## otherwise H-covered Si(001)-2×1, reaction SiHCl3(g) → SiHCl2* + Cl* (dissociative adsorption; SiHCl2 goes to the Si atom and Cl to the Sb atom) at the two atoms of one dimer (bare Si and bare Sb), 2.36 nm² cell
HSE06-D3(BJ)//r2SCAN+rVV10 results
remark: r2SCAN+rVV10 missed its lab check on barriers; a lower path may exist; other bonds change too; the surface rearranged as it relaxed
forward barrier from the beginning of the reaction path: 1.14 eV
energy of the transition state above the separated reactants: 0.57 eV
reverse barrier: 0.80 eV
E_a,overall (largest energy increase from any state to a later one): 1.14 eV

## amorphous Ga2O3, O atom (bonded to 3 Ga; 3.02 Å from the defect) at an O vacancy holding two H (charge 0; as two H on metals; the missing O was bonded to 3 Ga; nearest metals Ga at 1.7 Å, Ga at 1.9 Å, Ga at 2.1 Å, Ga at 2.9 Å and Ga at 3.2 Å)
LAK on r2SCAN geometries results
remark: such values missed their lab check; a learned potential made the glass
¹⁷O C_Q: 5.85 MHz